Calculations on the (010) face of ordered Hf<sub>0.5</sub>Zr<sub>0.5</sub>O<sub>2</sub> in P2<sub>1</sub>/m, No. 11 (3.6 Å thick) with DFT (PBEsol) yield an average nearest-neighbor distance ⟨d<sub>NN</sub>⟩ of 1.980 Å, a film thickness (nucleus to nucleus) of 1.912 Å and a separation of the closest pair of atoms of 1.978 Å.

With DFT (PBEsol), we obtain for the (11-20) face of Hf1 Mo1 N2 in P-6m2, No. 187 (6.0 Å thick) an average nearest-neighbor distance ⟨d<sub>NN</sub>⟩ of 2.063 Å, a film thickness (nucleus to nucleus) of 4.523 Å and a separation of the closest pair of atoms of 1.995 Å.

Calculations on a sheet of ordered BiSbSe<sub>0.5</sub>S<sub>0.5</sub>Te<sub>2</sub> with DFT (r2SCAN) yield an average nearest-neighbor distance ⟨d<sub>NN</sub>⟩ of 2.972 Å, a separation of the outermost nuclei along the surface normal of 7.093 Å, an a of 4.234 Å, a cell parameter along the b axis of 7.359 Å, an average nearest-neighbor distance around Se (CN = 6) of 3.041 Å and an average nearest-neighbor distance around S (CN = 6) of 3.012 Å.

Calculations on the (110) surface of HfTiGe2Si2 in F222 (4.3 Å film) with DFT (PBEsol) yield an average nearest-neighbor distance ⟨d<sub>NN</sub>⟩ of 2.529 Å, a film thickness (nucleus to nucleus) of 3.277 Å and a separation of the closest pair of atoms of 2.474 Å.

With DFT (PBEsol), we obtain for the (11-20) face of Pt1 Se1 Te1 in P3m1, No. 156 (7.8 Å thick) an average nearest-neighbor distance ⟨d<sub>NN</sub>⟩ of 2.512 Å, a film thickness (nucleus to nucleus) of 5.989 Å and a separation of the closest pair of atoms of 2.411 Å.

With DFT (r2SCAN), we obtain for the (10-10) face of wurtzite aluminum monophosphide (13.4 Å thick) an average nearest-neighbor distance ⟨d<sub>NN</sub>⟩ of 2.328 Å, a film thickness (nucleus to nucleus) of 11.51 Å and a separation of the closest pair of atoms of 2.241 Å.

Calculations on the (110) face of ordered W<sub>0.5</sub>Mo<sub>0.5</sub> in Cmme, No. 67 (6.4 Å thick) with DFT (PBEsol) yield an average nearest-neighbor distance ⟨d<sub>NN</sub>⟩ of 2.597 Å, a film thickness (nucleus to nucleus) of 4.842 Å and a separation of the closest pair of atoms of 2.554 Å.

With DFT (PBEsol), we obtain for the (110) face of ordered Hf<sub>0.5</sub>Zr<sub>0.5</sub>N in P4/mmm, No. 123 (4.5 Å thick) an average nearest-neighbor distance ⟨d<sub>NN</sub>⟩ of 2.197 Å, a film thickness (nucleus to nucleus) of 2.346 Å and a separation of the closest pair of atoms of 2.160 Å.

With PBE+D3(BJ), we obtain for a sheet of Al1 In1 Se2 Te1 in Cm, No. 8 (2 monolayers) an average nearest-neighbor distance ⟨d<sub>NN</sub>⟩ of 2.621 Å, a separation of the outermost nuclei along the surface normal of 16.23 Å and an average interlayer spacing of 9.640 Å.

With DFT (LDA), we obtain for the (110) face of In1 Li1 O1 in P4/mmm, No. 123 (6.2 Å thick) an average nearest-neighbor distance ⟨d<sub>NN</sub>⟩ of 2.077 Å, a film thickness (nucleus to nucleus) of 4.510 Å and a separation of the closest pair of atoms of 1.926 Å.

With DFT (PBEsol), we obtain for the (110) face of Cu4 Nb1 Ti1 in Amm2, No. 38 (5.7 Å thick) an average nearest-neighbor distance ⟨d<sub>NN</sub>⟩ of 2.499 Å, a film thickness (nucleus to nucleus) of 4.822 Å and a separation of the closest pair of atoms of 2.447 Å.

Calculations on a sheet of Pt1 S2 Se2 Zr1 in Pm, No. 6 (2 monolayers) with PBE+D3(BJ) yield an average nearest-neighbor distance ⟨d<sub>NN</sub>⟩ of 2.483 Å, a separation of the outermost nuclei along the surface normal of 9.144 Å and an average interlayer spacing of 5.816 Å.

Calculations on the (110) face of Co1 Ni1 Pt2 in Pmmm, No. 47 (8.6 Å thick) with DFT (PBEsol) yield an average nearest-neighbor distance ⟨d<sub>NN</sub>⟩ of 2.557 Å, a film thickness (nucleus to nucleus) of 6.441 Å and a separation of the closest pair of atoms of 2.508 Å.

With DFT (PBE), we obtain for the (010) face of Co1 Mn1 P1 in Pnma, No. 62 (6.9 Å thick) an average nearest-neighbor distance ⟨d<sub>NN</sub>⟩ of 2.252 Å, a film thickness (nucleus to nucleus) of 5.322 Å and a separation of the closest pair of atoms of 2.170 Å.

Calculations on the (100) face of lithium calcium germanate in I-42m, No. 121 (10.3 Å thick) with DFT (PBEsol) yield an average nearest-neighbor distance ⟨d<sub>NN</sub>⟩ of 1.873 Å, a film thickness (nucleus to nucleus) of 9.620 Å and a separation of the closest pair of atoms of 1.742 Å.

Calculations on the (110) surface of α-CsCl in Pm-3m (8.6 Å film) with DFT (PBEsol) yield an average nearest-neighbor distance ⟨d<sub>NN</sub>⟩ of 3.483 Å, a film thickness (nucleus to nucleus) of 5.659 Å and a separation of the closest pair of atoms of 3.482 Å.

With DFT (PBEsol), we obtain for the (10-10) face of Co1 Pd1 in R-3m, No. 166 (6.1 Å thick) an average nearest-neighbor distance ⟨d<sub>NN</sub>⟩ of 2.450 Å, a film thickness (nucleus to nucleus) of 5.012 Å and a separation of the closest pair of atoms of 2.347 Å.

With DFT (PBEsol), we obtain for the (001) surface of Ni2PdSb4 in C2/m (15.9 Å film) an average nearest-neighbor distance ⟨d<sub>NN</sub>⟩ of 2.573 Å, a film thickness (nucleus to nucleus) of 14.10 Å and a separation of the closest pair of atoms of 2.428 Å.

Calculations on the (010) face of ordered Sn<sub>0.5</sub>Si<sub>0.5</sub>O<sub>2</sub> in Pc, No. 7 (10.7 Å thick) with DFT (PBEsol) yield an average nearest-neighbor distance ⟨d<sub>NN</sub>⟩ of 1.686 Å, a film thickness (nucleus to nucleus) of 9.313 Å and a separation of the closest pair of atoms of 1.608 Å.

Calculations on a sheet of Mo1 Re1 S3 Se1 in Pmn2<sub>1</sub>, No. 31 (number of layers: 1) with PBE+D3(BJ) yield an average nearest-neighbor distance ⟨d<sub>NN</sub>⟩ of 2.411 Å, a separation of the outermost nuclei along the surface normal of 3.471 Å, an a of 3.128 Å and a cell parameter along the b axis of 5.493 Å.

Calculations on the (11-20) surface of TaNbC2 in P-6m2 (6.1 Å film) with DFT (PBEsol) yield an average nearest-neighbor distance ⟨d<sub>NN</sub>⟩ of 2.099 Å, a film thickness (nucleus to nucleus) of 4.416 Å and a separation of the closest pair of atoms of 2.027 Å.

Calculations on the (100) face of tetragonal strontium hafnium oxide (5.8 Å thick) with DFT (PBE) yield an average nearest-neighbor distance ⟨d<sub>NN</sub>⟩ of 2.101 Å, a film thickness (nucleus to nucleus) of 4.755 Å and a separation of the closest pair of atoms of 1.935 Å.

Calculations on a sheet of ordered W<sub>0.5</sub>Mo<sub>0.5</sub>S<sub>2</sub> in Cm, No. 8 (number of layers: 1) with PBE+D3(BJ) yield an average nearest-neighbor distance ⟨d<sub>NN</sub>⟩ of 2.405 Å, a separation of the outermost nuclei along the surface normal of 3.154 Å, an a of 3.156 Å and a cell parameter along the b axis of 10.93 Å.

Calculations on the (111) face of Ir1 Si2 in Fm-3m, No. 225 (9.8 Å thick) with DFT (r2SCAN) yield an average nearest-neighbor distance ⟨d<sub>NN</sub>⟩ of 2.426 Å, a film thickness (nucleus to nucleus) of 8.051 Å and a separation of the closest pair of atoms of 2.414 Å.